{"formula": "wurtzite GaN", "sg": "P63mc", "case": "F-vacancy pair (F(N)–V(Ga)), charge +1, spin 1, about Cs symmetry, nucleus: Ga with 4 N at 1.87 to 1.98 Å, 4.68 Å from the atom with the most spin", "xc": "HSE06 hybrid DFT", "remark": "the ground state is unsure", "quadrupole coupling eQVzz/h of ⁶⁹Ga [MHz]": -25.5, "field-gradient asymmetry η": 0.19, "net spin on the atom (in its Voronoi cell) [electrons]": 0.001, "net s spin on the atom (in its PAW sphere) [electrons]": -0.001, "net d spin on the atom (in its PAW sphere) [electrons]": 0.002}